Computed values

formula  case  method  ⁶⁹Ga quadrupole coupling constant [MHz]  atomic spin population (Voronoi partitioning) [electrons]
wurtzite GaN  B_Ga-N_i associate, charge +2, spin 1/2, about Cs symmetry, nucleus: Ga with 4 N at 1.93 to 1.95 Å, 4.98 Å from the atom with the most spin  PBEsol on HSE06 geometries  -4.54  0.001